SnZr3 (I4/mmm) was studied in DFT-LDA, where its electronic density of states near the Fermi level (within about 0.2 eV) equals 1.061 states/eV per atom and its avg. Fermi velocity vF equals 3.270 10⁵ m/s.
Within HSE06 hybrid DFT, TaSi (Cmcm) is found to have an electronic density of states near the Fermi level (within about 0.2 eV) of 0.400 states/eV per atom.
Within r2SCAN meta-GGA, VGa (Cmmm) is found to have an electronic density of states near the Fermi level (within about 0.2 eV) of 0.685 states/eV per atom, an avg. Fermi velocity vF of 4.150 10⁵ m/s, a G_VRH of 74.10 GPa, an aggregate Young's modulus Y (VRH) of 193.1 GPa, a polycrystalline Poisson's ratio ν (Hill average) of 0.303 and a speed of sound (longitudinal, polycrystalline) of 5.992 km/s.
Within r2SCAN meta-GGA, Co₃CuAl₂ (P4mm) (+3% biaxial strain parallel to (001), zero out-of-plane strain) is found to have an electronic density of states near the Fermi level (within about 0.2 eV) of 0.734 states/eV per atom, a near-EF spin polarization of -55.05 %, a largest local magnetic moment (spin contribution) of 1.797 Bohr magnetons, a strain energy Es of 15.45 meV per atom and a mean biaxial stress (tension positive) of 7.339 GPa.
TaWGeSi₃ (P4mm) (+1.6% biaxial strain parallel to (100), zero out-of-plane strain) was studied in DFT (PBEsol), where its electronic density of states near the Fermi level (within about 0.2 eV) equals 0.243 states/eV per atom, its strain energy Es equals 10.54 meV per atom and its mean biaxial stress (tension positive) equals 7.157 GPa.
Within vdW-DF2, LaZrCo₂Si₂ (P-3m1) ((0001) in-plane biaxial strain of -3%) is found to have an electronic density of states near the Fermi level (within about 0.2 eV) of 1.075 states/eV per atom, a strain energy Es of 18.23 meV per atom and a mean biaxial stress (tension positive) of -4.839 GPa.
NbIrSi₂ (Pmc2₁) was studied in DFT (PBEsol), where its electronic density of states near the Fermi level (within about 0.2 eV) equals 0.354 states/eV per atom, its G_VRH equals 68.57 GPa, its aggregate Young's modulus Y (VRH) equals 185.4 GPa, its polycrystalline Poisson's ratio ν (Hill average) equals 0.352, its speed of sound (longitudinal, polycrystalline) equals 5.513 km/s and its transverse wave speed cT in a polycrystalline solid equals 2.635 km/s.
Within rev-vdW-DF2, Mg₂CdN₂ (I4/mmm) (lattice fixed to that of Mg₂ZnN₂) is found to have an electronic density of states near the Fermi level (within about 0.2 eV) of 0.156 states/eV per atom.
CaPt₂BP (I4mm) (lattice fixed to that of CaCo₂BP) was studied in optB86b-vdW, where its electronic density of states near the Fermi level (within about 0.2 eV) equals 0.309 states/eV per atom.
MoCrN (P4/nmm) (lattice fixed to that of NbCrN) was studied in OFR2, where its electronic density of states near the Fermi level (within about 0.2 eV) equals 0.514 states/eV per atom.
Within r2SCAN meta-GGA, Cu₃Ni₃Sn₂ (Fmmm) ((100) in-plane biaxial strain of -1.5%) is found to have an electronic density of states near the Fermi level (within about 0.2 eV) of 0.515 states/eV per atom, a strain energy Es of 3.348 meV per atom and a mean biaxial stress (tension positive) of -2.710 GPa.
Y₂InN (R-3m) was studied in LAK, where its electronic density of states near the Fermi level (within about 0.2 eV) equals 0.489 states/eV per atom and its avg. Fermi velocity vF equals 5.050 10⁵ m/s.